Compound, Symmetry, System, Method, Remark, Result
monoclinic Pt₃Pd₃Ge₈, P2/m, "P2/m chemical order, 0% hetero-pairs", r2SCAN, -, formation energy -0.31 eV/atom
orthorhombic Sb₄N₆O, Pnnm, -, PBEsol, without LO-TO splitting, highest zone-center phonon 906 cm-1